Simulation summary

1. In2 Mn1 O8 Te1 [Cmmm, No. 65], Cd(In), site fraction 1/4: BEEF-vdW net spin magnetic moment per cell 5 μ_B, maximum local spin moment 2.741 μ_B
2. gamma-Ti3O5, N(O) (site 1 of 3), site fraction 1/20: hybrid DFT (HSE06) substitution energy E_sub 2.34 eV